tetragonal KAuBr2 (space group I4/mcm, no. 140) was studied in r2SCAN+rVV10, where its magnetic moment equals 0.0 μB/atom.
monoclinic K2Cu2TiSe4 (space group Cm, no. 8) was studied in DFT (PBE), where its magnetic moment equals 0.0 μB/atom.